{"formula": "the aqueous cleavage of the Si-O bond of Si(OH)3-OAl(OH)2(H2O) (a cluster model of a silicate of Al) by HF with H3O⁺", "case": "3 further explicit waters, etchant at 1 mol/L, its parts already together, associative path", "xc": "ωB97M-V/SMD//B3LYP-D4", "remark": "this method missed its lab check; the metal has fewer neighbors than in many solids, so may react far more easily than its film; the metal may hold too few waters; forms with a further bridge, which can be much lower, were left out", "gas-phase electronic energy component of the Gibbs free energy of activation at 25 °C [kJ mol⁻¹]": 31.8, "zero-point component ΔE_ZPE of the Gibbs activation energy at 25 °C [kJ mol⁻¹]": -7.0, "thermal enthalpy term in the activation free energy at 25 °C [kJ mol⁻¹]": -7.1, "entropic contribution (−TΔS‡) to the Gibbs free energy of activation at 25 °C [kJ mol⁻¹]": 16.4}
{"formula": "Ti2AlN", "sg": "P63/mmc", "case": "O trapped at a vacancy of N, O next to 6 Ti", "xc": "r2SCAN meta-GGA", "remark": "rough, from a coarse k-mesh", "relaxation volume [Å3]": -1.0}
{"formula": "a-InGaZnO (In:Ga:Zn = 2:3:1)", "case": "O atom (bonded to 1 In, 2 Ga and 1 Zn; 2.76 Å from the defect) at an O vacancy holding two H (charge +2; as one H on metal and a hydroxyl; the missing O was bonded to 2 In and 1 Ga; nearest metals Ga at 1.8 Å, In at 2.1 Å, In at 2.5 Å, Ga at 2.9 Å and Zn at 3.1 Å)", "xc": "r2SCAN meta-GGA", "remark": "not checked against measurements; a learned potential made the glass; without the cell's charged background, about 0.2 eV higher per unit of positive charge; with the core hole its sign may differ", "O 1s binding energy shift in the initial-state approximation, relative to the O mean in the pristine film [eV]": 1.22, "defect-induced initial-state shift in the O 1s binding energy of the same atom [eV]": 0.17}
{"formula": "a free-standing (010) film of 2 cation layers cut from polar orthorhombic (Pca21) HfO2", "case": "polar axis c, with 2 × (O replaced by 2 F) on each face per 26 Å² cell", "xc": "r²SCAN+rVV10", "remark": "the same calculation in HSE06 missed its lab check; it may have no barrier to the lower form; only metastable; the k-mesh can miss a band edge", "ionisation energy I from bulk Ev (mean of top and bottom faces) [eV]": 10.02}
{"formula": "amorphous oxide of Ga and Zn in the atomic ratio 1:2", "case": "O atom (of a hydroxyl; neighbours Ga at 1.94 Å (which has 3 O), Ga at 1.99 Å (5 O); H at 0.974 Å; 0.97 Å from the defect) at interstitial H (charge -1; as a hydroxyl; nearest metals Ga at 2.3 Å, Ga at 2.5 Å, Ga at 2.5 Å, Zn at 3.0 Å and Zn at 3.5 Å)", "xc": "r2SCAN meta-GGA", "remark": "not checked against measurements; a learned potential made the glass; metals trap two of the electrons, and in HSE06 such forms are almost never as stable as charge +1; without the cell's charged background, about 0.2 eV higher per unit of positive charge; with the core hole its sign may differ", "O 1s binding energy shift in the initial-state approximation, relative to the O mean in the pristine film [eV]": 0.04, "defect-induced initial-state shift in the O 1s binding energy of the same atom [eV]": 0.61}
{"formula": "InF3(01-12)", "case": "ligand transfer F* + SOCl2 → Cl* + SOFCl, which hands Cl to a top In atom (originally bonded to 6 F), 1.17 nm² cell", "xc": "r²SCAN+rVV10", "remark": "not checked against measurements", "binding energy of the reactant on the surface before reaction (negative if bound) [eV]": -0.63, "ΔEr from isolated reactants to desorbed products [eV]": -0.37, "reaction energy to the adsorbed products, referenced to the separated reactants, excluding desorption [eV]": -0.63, "E_des(product) [eV]": 0.26}
{"formula": "an N dangling bond (backed by two Si and one Ga) near the interface of Si3N4 on the polar faces of GaN", "case": "1.4 Å into the amorphous Si3N4 from interface 1, the Ga face, (0001), of GaN against Si3N4", "xc": "HSE06 hybrid DFT", "remark": "one site in one model; the carrier is trapped on other atoms nearby; this method missed its lab check", "Fermi level position above the GaN VBM where the stable charge state changes between 0 and -1 [eV]": 1.25}
{"formula": "β-Si3N4(0001) slab with 6.0 NH2 and 6.0 NH surface sites per nm²", "case": "reaction N-H* + Mg(EtCp)2 → N-Mg(EtCp)* + EtCpH (first ligand exchange), lateral cell size 1.50 nm²", "xc": "RPBE//r²SCAN+rVV10", "remark": "not checked against measurements; a ligand has slipped in that state", "reactant Ead (negative for exothermic adsorption) [eV]": 0.70}
{"formula": "wurtzite GaN", "sg": "P63mc", "case": "Li on Ga's site next to S on N's site, net spin 1 μB at charge 0 and 0 μB at charge -1", "xc": "HISS + one-dimensional multiphonon theory with HSE06 coupling", "remark": "from an extrapolated curve; near or past the s-wave limit, so it only shows fast capture; such values missed their lab check badly, and real capture can be far faster", "direct non-radiative multiphonon capture cross-section for holes at 300 K, defect initially in charge state -1 [cm²]": 1.4e-13}
{"formula": "amorphous oxide of In and Ga in the atomic ratio 1:5", "case": "metal with a share of the trapped electrons at interstitial H (charge -1; with two electrons trapped on metals)", "xc": "HSE06 on r²SCAN geometries", "remark": "such values missed their lab check, which had only other elements; a learned potential made the glass; some sites may ionize in a larger cell; most sites include a lasting rearrangement of the glass; most sites are probably less stable than at charge +1", "mean absolute ¹¹⁵In NQCC (C_Q) for 23 sites occupied by In [MHz]": 348, "smallest ¹¹⁵In NMR quadrupolar coupling magnitude C_Q among 23 sites where the atom in question is indium [MHz]": 194, "maximum magnitude of the ¹¹⁵In quadrupolar coupling constant C_Q over 23 In sites [MHz]": 506, "1σ variation over 23 In sites in the unsigned ¹¹⁵In NMR quadrupolar coupling C_Q [MHz]": 72, "average absolute ¹¹⁵In quadrupole coupling constant C_Q for the 3 sites where In is bonded to 3 O [MHz]": 353, "average absolute ¹¹⁵In quadrupole coupling constant C_Q for the 16 sites where In is bonded to 4 O [MHz]": 363}
{"formula": "clean β-Ga2O3(010) slab", "case": "O atom (bonded to H and C, and to Ga of the surface; donating an H bond to O) of intact adsorbed iPrOH, coverage = 0.73/nm2", "xc": "r²SCAN ΔSCF on r²SCAN+rVV10 geometries", "remark": "its lab check passed, but had no case like this; the surface is metastable, as it has a lower form", "O 1s binding energy (referenced to the vacuum level of the adsorbate-free surface, calibrated to one measured line) [eV]": 538.62, "oxygen 1s core-electron binding energy shift (ΔCEBE) from the same level in the substrate [eV]": 2.28, "initial-state component of the O 1s binding energy shift with respect to the substrate line [eV]": 1.47, "core-hole screening contribution to the O 1s BE shift relative to the substrate signal [eV]": 0.81}
{"formula": "splitting of surface-bound HCOOH into surface-bound CHOH and O on the ruthenium (10-15) surface already carrying 1.8 ethylcyclopentadienyl ligands per square nanometer", "case": "lateral cell area: 1.69 nm²", "xc": "harmonic transition-state theory on r²SCAN+rVV10//rev-vdW-DF2", "remark": "the same calculation in rev-vdW-DF2 missed its lab check on clean surfaces' barriers", "log10 kb (s⁻¹ per site, unit coverages) at 300 °C": -2.8}
{"formula": "zinc-blende gallium phosphide", "case": "substitutional Si impurity at the Ga site next to a substitutional Cd impurity at the Ga site, charge 0, Cs symmetry, atom: the defect's Si, with 4 P as neighbours", "xc": "r2SCAN meta-GGA", "Einstein wavenumber ν̃_E in the stiffest direction with the remaining atoms held fixed [cm^-1]": 388, "Einstein wavenumber along the intermediate principal axis (all other atoms fixed) [cm^-1]": 370, "Einstein wavenumber along the softest principal axis (all other atoms fixed) [cm^-1]": 362}
{"formula": "Si(111) with singly terminated top-layer atoms (5.2 per nm² carrying F instead of Cl, any others keeping Cl)", "case": "recoil ejection of SiF from the surface, SiF group with 3 Si–Si bonds to the solid and its Si at 2.06 Å below the outermost atom, launched as a whole along the outward normal, 1.15 nm² surface cell, T = 0 K", "xc": "RPBE on r²SCAN geometries", "remark": "the same calculation in r2SCAN missed its lab check on differences between elements' cohesive energies", "unrelaxed binding energy of SiF (cost of removal as a neutral unit, all atoms fixed) [eV]": 5.22}
{"formula": "4H-silicon carbide", "sg": "P63mc", "case": "missing Si atom next to a substitutional P impurity at the Si site, 4H host, defect with charge -1 and Cs point-group symmetry", "xc": "r2SCAN meta-GGA", "shortest P–C bond length at the defect [Å]": 1.697, "net μ_spin [μ_B]": 2}
{"formula": "α-cristobalite SiO2(101) with 4.9 single silanols per nm²", "case": "Mn atom (in HMnS; bonded to S, and to 2 O of the surface) of the adsorbed product of the step O-Mn(EtCp)* + H2S → O-Mn(SH)* + EtCpH (earlier: Mn(EtCp)2 binds at O-H and loses EtCp as EtCpH), coverage 0.61 per nm²", "xc": "r²SCAN ΔSCF on r²SCAN+rVV10 geometries", "remark": "not checked against measurements; the product may have lower forms; less sure, as electrons probably drifted into a level that the hole pulls down; about the mean of a spin-split line; less sure for a transition metal in a compound", "core-level Mn 2p3/2 binding-energy shift (relative to Mn bonded to 8 C in gaseous Mn(MeCp)(CO)3) [eV]": 0.87, "final-state (screening) part of the Mn 2p3/2 shift (relative to Mn bonded to 8 C in gaseous Mn(MeCp)(CO)3) [eV]": 1.48}